Computed values

Hg1 Mg1 N4 Si2 (I-4) by DD-RSH-CAM with spin-orbit coupling → calculated E_gap 3.12 eV